At the r2SCAN+rVV10 shifted to the HSE06 gap level, monoclinic rubidium samarium actinium selenide Rb2SmAcSe4 (space group P2/m) shows a refractive index at long wavelengths of 2.22, an electronic permittivity of 4.91, a refractive index at 589 nm of 2.35, a birefringence at long wavelengths of 0.109, a birefringence at 589 nm of 0.148 and a Abbe number of 11.
According to r2SCAN shifted to the HSE06 gap, monoclinic RbK3As2O5 (space group Cm) has a refractive index at long wavelengths of 1.71, an electronic permittivity of 2.92, a refractive index at 589 nm of 1.74, a birefringence at long wavelengths of 0.078, a birefringence at 589 nm of 0.094 and a Abbe number of 27.
According to r2SCAN+rVV10 shifted to the HSE06 gap, BaTlInAs2 (space group C2/m) has a refractive index at long wavelengths of 3.64, an electronic permittivity of 13.2, a refractive index at 589 nm of 4.14, a birefringence at long wavelengths of 0.042, a birefringence at 589 nm of 0.417 and an onset of direct absorption at 1 per μm of 1.01 eV.
At the r2SCAN shifted to the HSE06 gap level, Li2PbBeO4 (space group I-4) shows a refractive index at long wavelengths of 2.00, an electronic permittivity of 4.02, a refractive index at 589 nm of 2.10, a birefringence at long wavelengths of 0.033, a birefringence at 589 nm of 0.038 and a Abbe number of 12.
According to r2SCAN shifted to the HSE06 gap, monoclinic Sr3(PO4)2 (space group P2_1/c) has a refractive index at long wavelengths of 1.55, an electronic permittivity of 2.39, a refractive index at 589 nm of 1.56, a birefringence at long wavelengths of 0.022, a birefringence at 589 nm of 0.023 and a Abbe number of 69.
According to r2SCAN shifted to the HSE06 gap, trigonal holmium lutetium nitride HoLu2N3 (space group P-3m1) has a refractive index at long wavelengths of 3.02, an electronic permittivity of 9.13, a refractive index at 589 nm of 3.14, a birefringence at long wavelengths of 0.005, a birefringence at 589 nm of 0.005 and an onset of direct absorption at 1 per μm of 1.50 eV.
At the r2SCAN+rVV10 shifted to the HSE06 gap level, orthorhombic C6H11N2O4P (space group C222_1) shows a refractive index at long wavelengths of 1.60, an electronic permittivity of 2.56, a refractive index at 589 nm of 1.62, a birefringence at long wavelengths of 0.103, a birefringence at 589 nm of 0.108 and a Abbe number of 63.
At the r2SCAN+rVV10 shifted to the HSE06 gap level, monoclinic C42H22N8O2 (space group C2) shows a refractive index at long wavelengths of 1.93, an electronic permittivity of 3.74, a refractive index at 589 nm of 1.96, a birefringence at long wavelengths of 0.373, a birefringence at 589 nm of 0.563 and an onset of direct absorption at 1 per μm of 1.52 eV.